Calculated properties

formula & symmetry & case & theory & remark & result \\
\hline
otherwise clean, siloxane-terminated (0001) surface of α-quartz SiO$_{2}$ at an adsorbed HCl coverage of 7.0 nm⁻² & - & 1.44 nm² supercell & r2SCAN+rVV10 & a rebuilt layer, which a real surface needn't reach; from a provisional projection & ICOHP(H-O), mean for added H bonded to 1 O -9.11 eV; average H–O ICOBI of added H atoms coordinated to 1 O 0.75 \\
diamond cubic Si & Fd$\bar{3}$m & O-vacancy pair (O$_{\mathrm{i}}$–Va$_{\mathrm{Si}}$), charge +1, spin 1/2, about C2v symmetry, nucleus: Si with 4 Si at 2.33 to 2.38 Å, 2.33 Å from the atom with the most spin, mean of 2 alike & PBEsol on HSE06 geometries & another electronic state than HSE06's; the isotropic part lacks core polarization & isotropic HFCC of ²⁹Si 2.02 MHz; anisotropic part b of the silicon-29 hyperfine interaction (where A∥ = a + 2b) 0.41 MHz \\
gas-phase reaction MgCl(OiPr) → MgCl + OiPr & - & - & ωB97M-V//PBE0-D3(BJ) & not checked against measurements & bond dissociation energy at 298 K (as an enthalpy) 399.5 kJ/mol; Gibbs free energy of reaction at 298 K and 1 bar 354 kJ/mol; Gibbs free energy of reaction at 500 K and 1 bar 321 kJ/mol; Gibbs free energy of reaction at 700 K and 1 bar 288 kJ/mol \\
the gas-phase reaction Al(OEt)3 + H2S → Al(OEt)2(SH) + EtOH & - & - & r2SCAN-D4//PBE0-D3(BJ) & not checked against measurements; the saddle lies below the separated products; the reactants first form a complex; the barrier from the reactants' complex may be much higher & ΔH^‡ at 298 K for one step, referenced to isolated reactants -39.6 kJ/mol \\
amorphous InGaZnO4 of low density (5.24 g/cm³) & - & O atom (bonded to 1 In and 2 Ga; 3.05 Å from the defect) at an O vacancy holding one H (charge -1; as H on metal; the missing O was bonded to 2 In and 2 Zn; nearest metals In at 1.7 Å, Zn at 1.8 Å, In at 2.1 Å, Zn at 2.3 Å and Ga at 3.4 Å) & r²SCAN & not checked against measurements; a learned potential made the glass; it may ionize in a larger cell; metals trap two of the electrons, and in HSE06 such forms are almost never as stable as charge +1; without the cell's charged background, about 0.2 eV higher per unit of positive charge; with the core hole its sign may differ & initial-state O 1s core-level binding energy shift relative to the O average in the defect-free film -0.17 eV; initial-state ΔBE(O 1s) vs. the same atom without the defect -0.19 eV \\
MeSO3H adsorbed on Mo(110), with half a layer of O in threefold hollows (2×1) & - & undissociated, 0.89 molecules/nm² & r2SCAN+rVV10 & at best metastable, as a reacted form is lower in r2SCAN+rVV10 & adsorbate net charge from Bader analysis 0.01 e; adsorption-induced work function change -0.23 eV \\
H–Si pair (neutral atoms, isolated) & - & lowest-lying state found, classical elastic scattering, repulsive part of the interaction, vs. relative kinetic energy & scalar-relativistic PBE0 & not checked against measurements & diffusion cross section at 100 eV 0.697 Å²; diffusion cross section at 300 eV 0.246 Å²; diffusion cross section at 1000 eV 0.0682 Å² \\
amorphous InGaZnO_x (In/Ga/Zn molar ratio 2/1/2) & - & Zn atom (bonded to 5 O at 1.99 to 2.17 Å), undefected host, quenched structure no. 3 & HSE06 on r2SCAN geometries & such values missed their lab check; a learned potential made the glass & ⁶⁷Zn C_Q -10.2 MHz \\
HF$_{2}$⁻-mediated Si–Sn bond scission in the SiGeSn model cluster Si(OH)$_{3}$-SnH$_{3}$ in water & - & 3 added explicit waters, c(etchant) = 1 mol/L, along the associative path & ωB97M-V/C-PCM//B3LYP-D4 & this method missed its lab check; in ωB97M-V/SMD it lies below a neighboring minimum, so is no barrier from that side & Gibbs free energy of TS2 (Si–Sn bond cleavage) relative to the separated reactants at 25 °C 18.9 kJ/mol \\
In-Ga-O in the amorphous phase (In:Ga at. ratio 1:5) & - & In atom (with a share of the trapped electrons; neighbours O at 2.18, 2.18, 2.45 and 2.53 Å; nearest metal Ga at 2.67 Å; 3.57 Å from the defect) at interstitial H (charge -1; as a hydroxyl; nearest metals Ga at 2.5 Å, Ga at 2.5 Å, Ga at 2.7 Å, Ga at 3.0 Å and Ga at 3.1 Å) & HSE06 ΔSCF on r2SCAN geometries & not checked against measurements; a learned potential made the glass; metals trap two of the electrons, and in HSE06 such forms are almost never as stable as charge +1; includes a lasting rearrangement of the glass; without the cell's charged background, about 0.2 eV higher per unit of positive charge & In 3d binding energy relative to the average for indium in the defect-free film -0.62 eV \\
gaseous GeH(NH2)2 & - & name: diamidohydridogermanium & binary-encounter-Bethe (BEB) theory on Hartree-Fock orbitals with an ωB97M-V threshold & not checked against measurements & electron-impact ionization rate constant (Maxwellian EEDF, T$_{e}$ = 2 eV) 5.1e-16 m³/s; electron-impact ionization rate constant (Maxwellian EEDF, T$_{e}$ = 3 eV) 2.9e-15 m³/s; electron-impact ionization rate constant (Maxwellian EEDF, T$_{e}$ = 5 eV) 1.5e-14 m³/s; electron-impact ionization rate constant (Maxwellian EEDF, T$_{e}$ = 10 eV) 6.8e-14 m³/s \\
bare monoclinic HfO2(001) & - & ordered monolayer of the phosphonic acid C12H27O3P (R-PO(OH)2 → RPO3H* + H*, R = dodecyl, H* on a surface anion), 3.79 molecules per nm², 1 per cell & BEEF-vdW on rev-vdW-DF2 geometries & not checked against measurements; includes a rearrangement of the surface & grafting energy per molecule from the vapour onto the ungrafted surface (favourable when negative) -3.31 eV \\
4H-CSi & - & O-N pair (O$_{\mathrm{i}}$–N$_{\mathrm{i}}$), 4H polytype, charge +2, spin 1/2, about Cs symmetry, nucleus: C with 1 N at 1.39 Å and 3 Si at 1.85 to 1.97 Å, 1.39 Å from the atom with the most spin & r2SCAN on HSE06 geometries & - & ∫(ρ↑ − ρ↓) dV over the atom's Voronoi cell 0.102 electrons \\
Mo(NH$_{2}$)(CO)$_{4}$* → Mo(NH$_{2}$)(CO)$_{3}$* + CO* on the Mo/N-terminated β-Mo$_{2}$N(001) surface & - & - & RPBE//rev-vdW-DF2 & this method puts whole depositions too far uphill & ΔE$_{r}$ (each adsorbed species calculated separately) -0.03 eV \\
Ni(CH2CHCH2)Cp adsorbed on Al/Ni-terminated NiAl(110) precovered with 12.8 Al per nm² & - & supercell area of 0.94 nm² & rev-vdW-DF2 & this method missed its lab check on clean surfaces; it binds differently on the clean surface & E$_{ads}$ − E$_{ads}$(clean surface), positive if weaker -0.17 eV \\
otherwise clean AlN(10$\bar{1}$0) surface & - & reaction C2H5* + H* → C2H6(g) (recombinative desorption) at two bonded surface atoms (Al-C2H5 and N-H), 1.23 nm² supercell & RPBE//r2SCAN+rVV10 & not checked against measurements & E$_{rxn}$ to fully separated products 0.84 eV; reaction energy ΔE before by-product desorption, products adsorbed 0.98 eV; desorption energy of the gas-phase product -0.14 eV \\
m-O$_{2}$Zr & - & vacant O site (Va$_{\mathrm{O}}$), charge +1, spin 1/2, on the O site with 3 Zr at a mean 2.09 Å, about C1 symmetry, nucleus: O with 3 Zr at 2.04 to 2.19 Å, 3.78 Å from the atom with the most spin & DD-PBE0 on HSE06 geometries & - & isotropic hyperfine interaction with the oxygen-17 nucleus -5.49 MHz; axial component of the ¹⁷O hyperfine tensor, (A∥ − A$_{iso}$)/2 -1.35 MHz; C$_{Q}$(¹⁷O) 0.95 MHz; ∫(ρ↑ − ρ↓) dV over the atom's Voronoi cell 0.033 electrons \\
bare Ru(0001) & - & reaction Ru(tmm)(CO)3 → Ru(tmm)(CO)3* (between the inhibitors; Ru(tmm)(CO)3 = tricarbonyl(trimethylenemethane)ruthenium) at a full inhibitor layer of butylamine (bound by BuNH2 → C4H10N* + ½ H2; 2.5 per nm²), 1.57 nm² cell, gas at 10 Pa & transition-state theory on rev-vdW-DF2//r2SCAN+rVV10 & not checked against measurements; from a constrained structure, not a true saddle; the inhibitors move aside, over an unknown barrier; the top may be a constrained point on the way into the layer; with estimated vibrations & log10 of the net rate per site in s⁻¹ at 150 °C, ignoring competing reactions -8.9; log10 of the net rate per site in s⁻¹ at 250 °C, ignoring competing reactions -7.4; log10 of the net rate per site in s⁻¹ at 350 °C, ignoring competing reactions -6.3 \\
gas-phase reaction SnCl$_{2}$ + HCOOH → Sn(HCOO)Cl + HCl & - & - & ωB97M-V//ωB97X-D3(BJ) & - & κ$_{Eckart}$ (highest TS, 100 °C) 1; κ$_{Eckart}$ (highest TS, 200 °C) 1; κ$_{Eckart}$ (highest TS, 300 °C) 1; κ$_{Eckart}$ (highest TS, 400 °C) 1 \\
amorphous TiO2 with 4.1 OH per nm² & - & reaction [C4H9S]* + Ru(EtCp)2 → EtCp* + [C4H9S]Ru(EtCp) (Ru(EtCp)2 = bis(ethylcyclopentadienyl)ruthenium) at a full inhibitor layer of butanethiol (bound by BuSH + OH* → C4H9S* + H2O; 2.7 per nm²), less one molecule per cell,, 1.46 nm² cell & optB88-vdW//r2SCAN+rVV10 & not checked against measurements; a higher saddle may lie on the way; from a constrained structure, not a true saddle; one patch of a glass that a learned potential made; the constraint may raise the top; the products lie above the transition state & transition-state level, with the zero of energy at the separated reactants 0.92 eV \\
the gas-phase ligand exchange Rh(cod)Cp + AlH3 → RhH(cod) + AlH2Cp & - & cod: 1,5-cyclooctadiene & PBE0-D3(BJ)//ωB97X-D3(BJ) & not checked against measurements & enthalpy change from reactants to products at 298 K 116.4 kJ/mol \\
Ir(MeCp)(chd) adsorbed on Ir(111) precovered with 7.4 O per nm² & - & 1.61 nm² cell, chd: 1,3-cyclohexadiene & rev-vdW-DF2 & an adsorbed state may be short-lived & smallest bond length between C of the adsorbate and Ir of the surface 2.16 Å; maximum Ir–C bond distance in the adsorbate 2.33 Å; max. C-C bond length (adsorbate) 1.54 Å; d(C–H) in the adsorbate 1.18 Å \\
surface reaction C$_{2}$H$_{2}$_ads → CHC_ads + H_ads on CoAl(110), Al/Co termination & - & - & harmonic transition-state theory on optB88-vdW//rev-vdW-DF2 & the same calculation in rev-vdW-DF2 missed its lab check on barriers & log10(k$_{f}$/s⁻¹) at 200 °C 2.4; log10(k$_{f}$/s⁻¹) at 300 °C 4.5; log10(k$_{f}$/s⁻¹) at 400 °C 5.9; base-10 logarithm of the per-site reverse rate constant in s⁻¹ at 300 °C and unit coverages 5.2; log10 of the reaction probability per gas-surface collision at 300 °C 0.0 \\
AlSb & F-43m & P on Sb's site, neutral, 1e20 defects/cm³, 300 K, relaxation-time approximation & HSE06 (partly with r2SCAN force constants) + T-matrix and Boltzmann transport & the same calculation in r2SCAN missed its lab check & cut-off frequency below which phonon modes account for 50% of the lattice heat conduction 1.3 THz; MFP at the 50% point of the phonon thermal conductivity accumulation function 520 nm \\